1. monoclinic MgBe2Se3 in Cc, No. 9: r2SCAN+rVV10 calculated direct gap Eg^dir 3.37 eV
2. orthorhombic Ga2Ge2Se5 in Pna21, No. 33: HSE06 calculated direct gap Eg^dir 2.40 eV